First-principles data

r²SCAN+rVV10 run on tetragonal CrRh₂Sn [I4/mmm] finished: density of states within about 0.4 eV of the Fermi level = 0.517 states/eV per atom, largest spin moment on one atom = 3.242 μB
DFT-PBEsol run on Sr2Ir3AuGa4 [C222] finished: density of states within about 0.4 eV of the Fermi level = 0.465 states/eV per atom
DFT-HSE06 run on orthorhombic BaInP [Pnma] finished: density of states within about 0.4 eV of the Fermi level = 0.126 states/eV per atom
DFT-HSE06 run on orthorhombic Pd₃Cu₅ [Cmmm] finished: density of states within about 0.4 eV of the Fermi level = 0.245 states/eV per atom